DFT results

When an O vacancy with added 2 H near the interface of orthorhombic Hf0.5Zr0.5O2(100) on amorphous SiO2 (0.7 Å from interface 1, on the orthorhombic Hf<sub>0.5</sub>Zr<sub>0.5</sub>O<sub>2</sub> side) is calculated with r²SCAN (remark: one site in one model; the passivant doesn't stay bonded at the defect; its depth differs with its charge; not checked against measurements), the binding energy (positive if bound) relative to 2 separate atoms of interstitial H 6.2 Å into the orthorhombic Hf0.5Zr0.5O2 (Fermi level at the VBM of orthorhombic Hf0.5Zr0.5O2) is 0.48 eV.